Calculated properties

[MACE-MPA-0 (machine-learned potential)] Ba2CaZnO4 in Cmmm (remark: doubtful: the cell and its end members may not have kept one structure): mixing energy relative to Ca3ZnO4 and Ba3ZnO4 in the Cmmm structure = 107.4 meV/atom
[r²SCAN+D4] ZnCa2BaO4 in Cmmm, orthorhombic (remark: doubtful: it includes the strain energy of another functional's geometry): mixing energy relative to Ca3ZnO4 and Ba3ZnO4 in the Cmmm structure = 49.06 meV/atom